Q: What does DFT-r2SCAN give for Sb on Ga's site in InGaZnO4 [P2/m] (with its cations ordered, net spin 0 μB at charge +2 and 1 μB at charge +1) (remark: one charge is never the lowest (negative U); this method missed its lab check)?
A: The double donor level (+2/+1) above E_v is 1.68 eV and the double donor level (+2/+1) below E_c is 0.12 eV.